First-principles data

ωB97X-D3(BJ) predicts that the transition state of the gas-phase silylation SiH3Cl + SiH4 → Si2H6 + HCl (singlet path) has a H-Cl distance (forming bond) of 1.73 Å and a H-Cl Mayer bond order (forming bond) of 0.29.

ωB97X-D3(BJ) gives the gas-phase abstraction SiCl4 + H → SiCl3 + HCl a H-Cl distance (new bond in the second product) of 1.28 Å and a H-Cl Mayer bond order (new bond in the second product) of 0.99.

ωB97X-D3(BJ) predicts that the formation of Mo(OH)Cl₄ from MoOCl₃ and HCl via gas-phase addition has a H-Cl distance (broken bond, in the product) of 4.03 Å, a H-Cl Mayer bond order (broken bond, in the product) of 0.00, a Mo-Cl distance (new bond in the product) of 2.22 Å, a Mo-Cl Mayer bond order (new bond in the product) of 1.14, a H-O distance (new bond in the product) of 0.97 Å and a H-O Mayer bond order (new bond in the product) of 0.92.

ωB97X-D3(BJ) gives the transition state of the gas-phase protolysis Ni(tmeda)Cl2 + HCOOH → Ni(tmeda)(HCOO)Cl + HCl (triplet path; tmeda: tetramethylethylenediamine) a H-Cl distance (forming bond) of 1.33 Å and a H-Cl Mayer bond order (forming bond) of 0.84.